DFT results

* YGe2 (I41/amd), -2% biaxial strain in the (001) plane: PBEsol cell volume per atom 21 Å³ per atom